First-principles data

[DFT-r2SCAN] (001)-oriented Al4IrGe surface [I41/amd, #141], half a layer of Al termination above IrGe: mean tensile surface stress (τ_11 + τ_22)/2 = 1.2 N/m
[DFT-r2SCAN] (10-10)-oriented Al3NiSc3Ge2 surface [P-62m, #189], Sc termination above Ge: mean tensile surface stress (τ_11 + τ_22)/2 = 1.5 N/m
[r²SCAN+rVV10] (110)-oriented pentafluorophosphorane surface [I4/m, #87], F termination above F and PF: mean tensile surface stress (τ_11 + τ_22)/2 = 0.0 N/m
[DFT-r2SCAN] Ho5Mg24 [I-43m], (110) surface, ending in 2 Mg over HoMg2: mean tensile surface stress (τ_11 + τ_22)/2 = 0.3 N/m